DFT results

| Crystal | Space group | System | Method | Remark | Result |
|---|---|---|---|---|---|
| AlMo3 | Pm-3n | Au-on-Mo substitution (AuMo) | r²SCAN | - | Bader charge on Au -1.60 e; local magnetic moment on Au 0 μ_B; defect relaxation volume 3.5 Å^3; closest Au-Mo contact 2.61 Å; closest Au-Al contact 2.75 Å |
| amorphous In-Zn mixed oxide with a molar In-to-Zn ratio of 1:2 | - | O atom (bonded to 1 In and 3 Zn; 3.52 Å from the defect) at an O vacancy holding one H (charge -1; as H on metal; the missing O was bonded to 2 In and 2 Zn; nearest metals Zn at 1.9 Å, In at 2.1 Å, Zn at 2.4 Å, In at 2.5 Å and Zn at 2.9 Å) | r²SCAN | not checked against measurements; a learned potential made the glass; it may ionize in a larger cell; metals trap two of the electrons, and in HSE06 such forms are almost never as stable as charge +1; includes a lasting rearrangement of the glass; without the cell's charged background, about 0.2 eV higher per unit of positive charge; with the core hole its sign may differ | O 1s binding energy shift without final-state effects, relative to the O average in the defect-free film -0.24 eV; O 1s binding energy shift in the initial-state approximation, relative to the same atom without the defect -0.17 eV |
| near-interfacial interstitial C in a stack of nitrided SiO2 on the polar faces of 4H-SiC | - | 5.5 Å into the amorphous SiO2 from interface 1, the Si face, (0001), of 4H-SiC against nitrided SiO2, bonded to 1 O + 1 Si at charge +2, bonded to 1 O + 2 Si at charge -1 | r²SCAN | one site in one model; includes a wider rearrangement of the stack; the defect moves or rebonds away from this site; the same calculation in HSE06 missed its lab check | effective correlation energy U_eff at charge state 0 3.13 eV |
| Si3H8 adsorbed on Ru/Si-terminated CsCl-type RuSi(110) precovered with 6.2 CO per nm² | - | 0.97 nm² cell | optB88-vdW//rev-vdW-DF2 | the same calculation in rev-vdW-DF2 missed its lab check on clean surfaces; it may split as it lands | adsorption energy E_ads (negative = bound) -1.09 eV |
| MgZnO2 (Pmc21) with Ce on 12.5% of the Mg sites (2.6×10²¹ cm⁻³) | - | ordered alloy, periodic array of neutral dopants, at the undoped r2SCAN lattice, no spin-orbit coupling | TASK on r²SCAN geometries | not checked against measurements | M_tot per dopant 1.23 μ_B; spin magnetic moment at the Ce site 1.02 μ_B; magnetic moment on the neighbours of Ce -0.06 μ_B |
| rutile TiO2 | P42/mnm | Cr on Ti's site, charge +1, spin 1/2, about C1 symmetry, nucleus: Ti with 6 O at 1.90 to 2.01 Å, 2.94 Å from the atom with the most spin | PBEsol on HSE06 geometries | not checked against measurements | ⁴⁷Ti QCC -22.5 MHz |
| amorphous InGaZnO_x (In/Ga/Zn molar ratio 4/2/3) | - | O atom (neighbours Ga at 1.79 Å (which has 4 O), Zn at 1.90 Å (4 O), Zn at 1.90 Å (4 O); 3.62 Å from the defect) at an O vacancy holding one H (charge -1; as H on metal; the missing O was bonded to 1 In, 1 Ga and 1 Zn; nearest metals Ga at 1.8 Å, Zn at 2.5 Å, In at 2.6 Å, Zn at 3.0 Å and In at 3.5 Å) | HSE06 on r²SCAN geometries | such values missed their lab check; a learned potential made the glass; it may ionize in a larger cell; metals trap two of the electrons, and in HSE06 such forms are almost never as stable as charge +1 | ¹⁷O quadrupole coupling constant (C_Q) 4.28 MHz; electric-field-gradient (EFG) asymmetry η 0.44 |
| additional C atom in a-Ru37Ta37N26 | - | in one cell, at the most stable site, with nearby atoms Ru 2.04, Ta 2.15, Ru 2.17, Ta 2.18, Ta 2.20, Ta 2.29 Å away, without zero-point energy | PBEsol on rescaled r²SCAN geometries | not checked against measurements; a learned potential made the glass | lowest-energy-site solution energy per atom vs. diamond -0.34 eV |
| alpha-cristobalite SiO2 (101) surface carrying 4.9 × 10¹⁴ single silanols/cm² | - | band of the Si-O stretch of OH bonded to Si (mixed with the bend of OH bonded to Si; motion of the slab's own bonds; the higher in wavenumber of 2 such; 3 modes per cell) at the reacting site after the step O-H* + HfCp2Me2 → O-Hf(C5H5)2Me* + CH4, 1.6 nm² cell | PBEsol | not checked against measurements; the product may have lower forms | integrated IR absorption intensity per cell, polarised along the surface normal 12 km/mol |
| OH-terminated amorphous InGaZnO4 (6.9 OH nm⁻²) | - | Ti atom (in C4H13N2OTi; bonded to O and 2 N, and to 2 O of the surface) of the adsorbed product of the step O-Ti(NMe2)3* + H2O → O-Ti(NMe2)2(OH)* + HNMe2 (earlier: Ti(NMe2)4 binds at O-H and loses NMe2 as HNMe2), coverage 0.86 per nm² | r²SCAN ΔSCF on r²SCAN+rVV10 geometries | not checked against measurements; one small patch, and a learned potential made the glass; the surface is metastable, as it has a lower form; the product may have lower forms; less sure for a transition metal in a compound | core-level Ti 2p3/2 binding-energy shift (relative to Ti bonded to 4 N in gaseous Ti(NMe2)4) 0.91 eV; initial-state part of the Ti 2p3/2 shift (relative to Ti bonded to 4 N in gaseous Ti(NMe2)4) 1.56 eV; final-state (screening) part of the Ti 2p3/2 shift (relative to Ti bonded to 4 N in gaseous Ti(NMe2)4) -0.65 eV |
| reaction Ti(N(CH3)2)2Cl2* → Ti(N(CH3)2)Cl2* + N(CH3)2* on Al-terminated Al3Ti(110) precovered with 2.9 CH3CH(CH2)CH3 per nm² | - | 1.4 nm² cell | RPBE//rev-vdW-DF2 | the layer rearranges into a higher form than its reference, and a lower one may exist; the search may have missed a lower arrangement of the layer | apparent activation barrier, referenced to the gas-phase reactant 3.02 eV; ΔE_TS relative to the clean surface (gas-phase reference for both) 2.66 eV |
| Cl-covered Si0.5Ge0.5(100)(2×1) (two Cl per dimer, one on each atom) | - | one impact of a neutral 15 eV Ar atom, incident along the normal, aimed at a point 0.1 Å from the highest Si atom, on a line that passes 0.64 Å from Cl 1.9 Å above the top and 0.10 Å from Si at the top, slab at 0 K, depths below the host's highest atom, negative above it | r²SCAN molecular dynamics | one trajectory, not a mean | distance from the impinging particle to its closest neighbor after 1.3 fs of simulation time 3.70 Å; distance from the impinging particle to its closest neighbor after 8.9 fs of simulation time 3.06 Å; distance from the impinging particle to its closest neighbor after 16.6 fs of simulation time 2.44 Å; distance from the impinging particle to its closest neighbor after 25 fs of simulation time 1.92 Å; distance from the impinging particle to its closest neighbor after 29.2 fs of simulation time 1.83 Å; distance from the impinging particle to its closest neighbor after 40.7 fs of simulation time 2.33 Å |